Calculated properties

- Ta₂S₅ [Pmmn, no. 59]: MACE-MPA-0 (machine-learned potential) (remark: doubtful: it relaxed to a cell whose proportions differ from the given one's by over 8%) lowest q = 0 optical phonon frequency ν_opt (minus sign if imaginary) 12.20 cm-1
- ordered Si₀.₅Ge₀.₅ [P6₃/mmc, no. 194], under uniaxial strain of +2.4% in the [112̄0] direction: Tersoff (force field) lowest q = 0 optical phonon frequency ν_opt (minus sign if imaginary) 75.24 cm-1
- Cd₂Zn₃S₃Se₂ [R3m, no. 160]: PBEsol lowest q = 0 optical phonon frequency ν_opt (minus sign if imaginary) 26.17 cm-1
- chalcopyrite ZnGeAs₂, under uniaxial strain of +0.5% in the [001] direction: PET-OMat-S (machine-learned potential) lowest q = 0 optical phonon frequency ν_opt (minus sign if imaginary) 70.52 cm-1
- ordered Sc₀.₅Al₀.₅N [P6̄m2, no. 187], +1.5% shear, axes [11̄00] and [0001]: LDA lowest q = 0 optical phonon frequency ν_opt (minus sign if imaginary) -49.36 cm-1, ε∞ (isotropic average) 6.264
- Bi₂O₂Se [I4/mmm, no. 139], under uniaxial strain of -0.75% in the [001] direction: PBE lowest q = 0 optical phonon frequency ν_opt (minus sign if imaginary) 25.14 cm-1
- SnBiSbS4 [R3m]: LDA lowest q = 0 optical phonon frequency ν_opt (minus sign if imaginary) 39.38 cm-1
- pyrite-type RuTe₂, (001) plane strained biaxially by +3%: PET-OMat-S (machine-learned potential) lowest q = 0 optical phonon frequency ν_opt (minus sign if imaginary) 87.02 cm-1
- Cd3ZnN [Pm-3m]: PET-OMat-S (machine-learned potential) lowest q = 0 optical phonon frequency ν_opt (minus sign if imaginary) -43.72 cm-1
- CoAg2Cu2 [R3m]: EAM (force field) lowest q = 0 optical phonon frequency ν_opt (minus sign if imaginary) 47.97 cm-1
- LiInS2 [P3m1]: SevenNet-l3i5 (machine-learned potential) lowest q = 0 optical phonon frequency ν_opt (minus sign if imaginary) -27.52 cm-1
- PtCo₃Si₄ [P4mm, no. 99]: PET-OMat-S (machine-learned potential) lowest q = 0 optical phonon frequency ν_opt (minus sign if imaginary) 87.49 cm-1